DFT results

## Be2Cd2STe3 (Pmm2)
MS-PBEl results
energy of formation: -0.43 eV per atom

## Fr2Ga2OSb2 (C2/m, monoclinic)
PET-MAD-S 1.6 (machine-learned potential) results
shear modulus (Hill average): 15.70 GPa
Young's modulus (Hill average): 39.67 GPa
Poisson's ratio (Hill average): 0.263
longitudinal speed of sound in a polycrystal: 2.801 km/s
transverse speed of sound in a polycrystal: 1.588 km/s
elastic Debye temperature: 165.2 K

## InAl4N5 (R3m)
LDA results
volume: 11.1 Å³ per atom

## CHf2N3Nb2 (Pmmm, orthorhombic)
AM05 results
density of states within about 0.2 eV of the Fermi level: 0.363 states/eV per atom

## D03 triiron silicide, under uniaxial strain of -2.4% in the [110] direction
MACE-MPA-0 (machine-learned potential) results
energy relative to the unstrained cell: 4.731 meV/atom
uniaxial stress, positive in tension: -5.497 GPa

## Mn4NbTi (F-43m, cubic)
r2SCAN results
remark: doubtful
lowest optical phonon at the zone centre (negative if imaginary): 168.3 cm⁻¹

## AuTi3 (P4/mmm, tetragonal), (001) plane strained biaxially by +2%
r2SCAN results
lowest optical phonon at the zone centre (negative if imaginary): 102.6 cm⁻¹

## RhSc2Sn (P4/mmm, tetragonal)
PBEsol results
elastic constant C13: 85.67 GPa
elastic constant C33: 131.3 GPa
elastic constant C44: 36.22 GPa
Drude plasma energy (mean over directions): 4.006 eV
Drude plasma energy (in the basal plane): 3.819 eV
Drude plasma energy (along c): 4.356 eV

## AgCuZn2 (P4/mmm, tetragonal)
PET-OMAD-S (machine-learned potential) results
elastic constant C44: 74.08 GPa
Poisson's ratio (Hill average): 0.377

## N3NbTaV (P-6, hexagonal)
PBEsol results
elastic constant C33: 663.8 GPa
elastic constant C44: 174.8 GPa
Drude plasma energy (mean over directions): 2.827 eV
Drude plasma energy (in the basal plane): 2.882 eV
Drude plasma energy (along c): 2.712 eV
resistivity times mean free path, ρλ (mean over directions): 26.24 10⁻¹⁶ Ω m²

## N2Ta3V (P3m1, trigonal)
PBEsol results
volume: 12.5 Å³ per atom

## Br6Ca2InK (R3, rhombohedral)
PBEsol results
static permittivity: 9.3

## BaPdCdGa (R3m), on the lattice of BaPdInGa
PBEsol results
density of states within about 0.2 eV of the Fermi level: 0.606 states/eV per atom
mean Fermi velocity: 4.912 10⁵ m/s

## ordered In0.2Ga0.8As (I-4m2, tetragonal)
GFN1-xTB (tight binding) results
shear modulus (Hill average): 25.09 GPa
Young's modulus (Hill average): 65.94 GPa
elastic constant C11: 98.14 GPa
elastic constant C12: 31.84 GPa
elastic constant C13: 47.01 GPa
elastic constant C33: 83.71 GPa

## Ag3B (P6_322, hexagonal)
PBEsol results
volume: 14.9 Å³ per atom

## ordered Cs0.5Na0.5S (Imm2, orthorhombic)
LDA results
mean electron mass: 0.61 electron masses